DFT-HSE06 run on trigonal YOF, vanadium substitutional on Y finished: nearest-neighbour V–O distance, charge state +2 = 1.69 angstrom, magnitude of the V displacement from its lattice site for defect charge +2 = 0.72 angstrom, nearest-neighbour V–O distance, charge state +1 = 1.76 angstrom, magnitude of the V displacement from its lattice site for defect charge +1 = 0.58 angstrom, nearest-neighbour V–O distance, charge state 0 = 1.95 angstrom, magnitude of the V displacement from its lattice site for defect charge 0 = 0.34 angstrom